DFT results

Pd2Pt3Zn (Fddd) / r²SCAN / nearest neighbours (Pt–Pt) 2.73 Å / nearest neighbours (Pd–Pt) 2.74 Å / nearest neighbours (Pd–Zn) 2.74 Å
Pt3Ge (I4/mcm) / r²SCAN / nearest neighbours (Pt–Ge) 2.50 Å
InGaRhS4 (Imma) / r²SCAN / nearest neighbours (Ga–S) 2.36 Å / nearest neighbours (Rh–S) 2.40 Å / nearest neighbours (In–S) 2.58 Å
K2Bi2SeS3 (P1) / r2SCAN+rVV10 / nearest neighbours (Bi–S) 2.55 Å / nearest neighbours (Bi–Se) 2.72 Å / nearest neighbours (K–S) 3.11 Å
BaSrCa2Rh (P4/mmm) / r²SCAN / nearest neighbours (Ca–Rh) 2.88 Å / nearest neighbours (Ba–Rh) 3.00 Å / nearest neighbours (Ba–Sr) 4.07 Å
Pt8Ga2Sn (C2/m) / r²SCAN / nearest neighbours (Pt–Ga) 2.54 Å / nearest neighbours (Pt–Sn) 2.65 Å
La2HgGe2 (P4/mbm) / r²SCAN / nearest neighbours (Ge–Ge) 2.50 Å / nearest neighbours (Hg–Ge) 3.13 Å / nearest neighbours (La–Ge) 3.13 Å
Cu2InSn (Amm2) / r²SCAN / nearest neighbours (Cu–Cu) 2.51 Å / nearest neighbours (Cu–In) 2.69 Å / nearest neighbours (Cu–Sn) 2.70 Å
K2Y2TeS6 (C2/m) / r2SCAN+rVV10 / nearest neighbours (Te–S) 2.67 Å / nearest neighbours (Y–S) 2.74 Å / nearest neighbours (K–S) 3.17 Å
AuNbSe2 (P6_3/mmc) / r²SCAN / nearest neighbours (Au–Se) 2.44 Å / nearest neighbours (Nb–Se) 2.59 Å
Ba8RhPt2In (P2/m) / r²SCAN / nearest neighbours (Ba–Rh) 3.03 Å / nearest neighbours (Ba–Pt) 3.15 Å / nearest neighbours (Ba–In) 3.45 Å
Fr2RbGdF6 (Fm-3m) / r²SCAN / nearest neighbours (Gd–F) 2.21 Å / nearest neighbours (Rb–F) 2.68 Å / nearest neighbours (Fr–F) 3.47 Å
BaLa2S4 (Cmcm) / r2SCAN+rVV10 / nearest neighbours (La–S) 2.78 Å / nearest neighbours (Ba–S) 3.06 Å
Pu3PN3 (R-3) / r²SCAN / nearest neighbours (Pu–N) 2.25 Å / nearest neighbours (Pu–P) 2.90 Å
Y2CuZn5 (Cmcm) / r²SCAN / nearest neighbours (Cu–Zn) 2.42 Å / nearest neighbours (Zn–Zn) 2.48 Å / nearest neighbours (Y–Zn) 2.99 Å
Rb3TaF7 (Cm) / r²SCAN / nearest neighbours (Ta–F) 2.03 Å / nearest neighbours (Rb–F) 2.70 Å
Na2TlPuI6 (R3) / r2SCAN+U / nearest neighbours (Pu–I) 3.12 Å / nearest neighbours (Na–I) 3.19 Å / nearest neighbours (Tl–I) 3.42 Å
CsSrHgF6 (Imma) / r²SCAN / nearest neighbours (Hg–F) 2.08 Å / nearest neighbours (Sr–F) 2.39 Å / nearest neighbours (Cs–F) 2.95 Å
ZrAgGa (P-62m) / r²SCAN / nearest neighbours (Ag–Ga) 2.62 Å / nearest neighbours (Zr–Ga) 2.87 Å
Ti6Sn2S (P-62m) / r²SCAN / nearest neighbours (Ti–S) 2.43 Å / nearest neighbours (Ti–Sn) 2.81 Å
BaLaGaSe4 (P21/m) / r2SCAN+rVV10 / nearest neighbours (Ga–Se) 2.38 Å / nearest neighbours (La–Se) 3.01 Å / nearest neighbours (Ba–Se) 3.19 Å
ScZr2Rh9 (P4/mmm) / r²SCAN / nearest neighbours (Rh–Rh) 2.76 Å / nearest neighbours (Sc–Rh) 2.76 Å / nearest neighbours (Zr–Rh) 2.77 Å
Ti3Zn (I4/mmm) / r²SCAN / nearest neighbours (Ti–Ti) 2.78 Å / nearest neighbours (Ti–Zn) 2.78 Å
Sc6Cu5Ge (Immm) / r²SCAN / nearest neighbours (Sc–Cu) 2.74 Å / nearest neighbours (Sc–Ge) 2.83 Å